{"compound": "Zn2FeWO6", "space_group": "P1, #1", "method": "r²SCAN+U", "mean spins with what they induce (Fe) [μB]": 4}
{"compound": "La4Co3RuO12", "space_group": "P-1, #2", "method": "r²SCAN+U", "remark": "Some of its fitted couplings may be false, so none of these values can be relied on", "mean spins with what they induce (Ru) [μB]": 3}
{"compound": "K2MnCrCl6", "space_group": "I4/m, #87", "method": "r²SCAN+U+rVV10", "mean spins with what they induce (Mn) [μB]": 5, "mean spins with what they induce (Cr) [μB]": 4}
{"compound": "GdAlO3", "space_group": "R-3c, #167", "method": "r2SCAN meta-GGA", "mean spins with what they induce (Gd) [μB]": 7}
{"compound": "La2Fe", "space_group": "Pnma", "method": "r2SCAN meta-GGA", "mean spins with what they induce (Fe) [μB]": 1.81}
{"compound": "Li6NiFe(CO3)2(PO4)2", "space_group": "Pm, #6", "method": "r²SCAN+U", "mean spins with what they induce (Ni) [μB]": 2, "mean spins with what they induce (Fe) [μB]": 4}
{"compound": "AgMoBr6", "space_group": "R-3, #148", "method": "r2SCAN meta-GGA", "mean spins with what they induce (Mo) [μB]": 1}
{"compound": "KPt2F11", "space_group": "Ibam", "method": "r2SCAN meta-GGA", "mean spins with what they induce (Pt) [μB]": 1}
{"compound": "CaEuPBr", "space_group": "R3m, #160", "method": "r²SCAN+U", "mean spins with what they induce (Eu) [μB]": 6.98}
{"compound": "CoMnCr4S8", "space_group": "F-43m, #216", "method": "r2SCAN meta-GGA", "mean spins with what they induce (Co) [μB]": 2.71, "mean spins with what they induce (Mn) [μB]": 4.71, "mean spins with what they induce (Cr) [μB]": 3}
{"compound": "La2MgZn2", "space_group": "Cmmm", "method": "r2SCAN meta-GGA", "mean spins with what they induce (La) [μB]": 0.55}
{"compound": "TlCu2SnCl8", "space_group": "P-1, #2", "method": "r²SCAN+U+rVV10", "mean spins with what they induce (Cu) [μB]": 0.50}
{"compound": "Sr2RhZrO6", "space_group": "P-1", "method": "r2SCAN meta-GGA", "mean spins with what they induce (Rh) [μB]": 1}
{"compound": "GdZn3As3", "space_group": "P63/mmc", "method": "r2SCAN meta-GGA", "mean spins with what they induce (Gd) [μB]": 7}
{"compound": "Sr2MnHfO6", "space_group": "C2/m", "method": "r²SCAN+U", "mean spins with what they induce (Mn) [μB]": 3}
{"compound": "CsReH2Cl8", "space_group": "P-1", "method": "r²SCAN+rVV10", "mean spins with what they induce (Re) [μB]": 2}